Calculated properties

Q: What does PBEsol give for MnFe$_2$ (Fmmm, no. 69)?
A: The magnetic moment per atom is 1.65 μ_B/atom.

Task: estimate the LDA result for MoFe$_2$Pt$_3$ (P4/mmm, no. 123) (-2.4% biaxial strain parallel to (001)).
Answer: DOS near E$_F$ (about ±0.2 eV) 0.772 states/eV per atom, spin polarization around the Fermi energy -3.51 % and maximum local spin moment 2.655 Bohr magnetons